DFT results

V2RuN in P6_3/mmc, No. 194, Vac_N×, N-rich
functional: DFT (r2SCAN)
formation energy: 3.08 eV